First-principles data

Compound & System & Method & Remark & Kinetic energy of the reflected Ar [eV] & Share of its energy that the reflected Ar keeps [%] \\
\hline
amorphous Si₃N₄ bearing fluorine and NH in a rearranged geometry & one impact of a neutral 35 eV Ar atom, at normal incidence onto a 0 K slab, aimed 0.1 Å from the highest Si, flight line 0.69 Å from F (height 0.6 Å above the top) and 0.10 Å from Si (depth 0.8 Å below the top) & r²SCAN molecular dynamics & not checked against measurements; the total energy wasn't well conserved; one trajectory, not a mean; a learned potential made the glass & 3.49 & 10.0 \\